DFT results

r2SCAN+rVV10 with HSE06 band edges run on SiC (100) [F-43m] covered by tetragonal SnO (001) finished: valence band discontinuity ΔE_v (positive if higher in SnO) = 1.47 eV, conduction band discontinuity ΔE_c (positive if higher in SnO) = -0.52 eV